DFT results

slab model of the tetragonal HfO₂ (112) surface (P42/nmc, free-standing, 8 cation layers), each surface loses 2 O per 36 Å² cell and gains 2 F per O lost, hkl referred to a 3.6 × 3.6 × 5.2 Å cell; LDA on r2SCAN+rVV10 geometries (remark: not checked against measurements; it may have no barrier to the lower form; only metastable); surface energy (mean of both faces, relative to the crystal and free HF and H2O at 0 K): -0.49 J/m²; energy relative to the bulk monoclinic (P21/c) phase and free HF and H2O at 0 K: -24.9 meV per cation; energy change from the bare film (per O replaced by 2 F, taking up HF and giving off H2O, negative if favorable): -2.728 eV; magnitude of the difference between its faces' vacuum levels: 0.03 eV
free-standing (001) slab of polar orthorhombic (Pca21) ZrO₂ with 6 cation layers, slab at +1.5% equibiaxial strain, polar axis along [001], coverage of 1 OH⁻ (positive face) and 1 H⁺ (negative face) per 27 Å²; HSE06 on r2SCAN+rVV10 geometries (remark: not checked against measurements); surface energy (mean of both faces, relative to the equally strained crystal and free H2O at 0 K): 1.16 J/m²; energy relative to the bulk monoclinic (P21/c) phase without strain and free H2O at 0 K: 419.0 meV per cation; energy of the equally strained crystal that it was cut from relative to the bulk monoclinic (P21/c) phase without strain: 86.6 meV per cation
brookite TiO₂(010) (Pbca, free-standing slab, 3 cation layers), indexed with a = 9.2 Å, b = 5.4 Å, c = 5.1 Å, no adsorbates; r2SCAN on r2SCAN+rVV10 geometries (remark: not checked against measurements); surface energy (mean of both faces): 1.03 J/m²; magnitude of the difference between its faces' vacuum levels: 0.00 eV
a free-standing (111) film of 5 cation layers cut from monoclinic (P21/c) Hf0.5Zr0.5O2, Hf and Zr in alternate planes, with 4 × (O added as a peroxide) on each face per 49 Å² cell; LDA on r2SCAN+rVV10 geometries (remark: not checked against measurements); surface energy (mean of both faces, relative to the crystal and free O2 at 0 K): 1.62 J/m²; energy relative to the bulk monoclinic (P21/c) phase and free O2 at 0 K: 495.3 meV per cation; energy change from the bare film (per O added as a peroxide, taking up O2, negative if favorable): 0.032 eV; magnitude of the difference between its faces' vacuum levels: 0.12 eV
Rh₂Si(111) surface in #62, outer planes as cut: Si/Rh/Rh/Si at depths of 0.0/0.1/0.3/0.4 Å, axes: 5.5 × 3.9 × 7.4 Å; rev-vdW-DF2 (remark: not checked against measurements); surface energy (at mid-range chemical potentials): 2.49 J/m²; surface energy (Si-poor limit): 2.56 J/m²; surface energy (Si-rich limit): 2.42 J/m²
cobalt disilicide(221) surface, fluorite structure, unreconstructed, stoichiometric, vicinal to (111), terraces terminated by a complete Si-Co-Si trilayer, most stable edge termination in PBEsol at mid-range chemical potentials, lowest-coordinated atom 6-fold Co; DFT-PBEsol (remark: not checked against measurements); surface energy: 1.93 J/m²
free-standing θ-Al₂O₃(100) slab (C2/m) with 6 cation layers, Miller indices referred to a 11.8 × 2.9 × 5.6 Å cell, under -2% biaxial strain, clean surfaces; PBEsol on r2SCAN+rVV10 geometries (remark: not checked against measurements); surface energy (mean of both faces, relative to the equally strained crystal): 0.65 J/m²; energy relative to the bulk α (corundum, R-3c) phase without strain: 230.1 meV per cation; energy of the equally strained crystal that it was cut from relative to the bulk α (corundum, R-3c) phase without strain: 124.0 meV per cation; magnitude of the difference between its faces' vacuum levels: 0.00 eV
ruthenium(101̄5) surface in #194, outer planes as cut: Ru/Ru/Ru/Ru at depths of 0.0/0.1/0.8/0.9 Å; rev-vdW-DF2 (remark: not checked against measurements); surface energy: 3.34 J/m²